{"formula": "PbSnSTe", "sg": "R3m, No. 160", "case": "(11-20) surface plane, 4.3 Å film", "xc": "DFT-HSE06", "electron affinity [eV]": 3.29}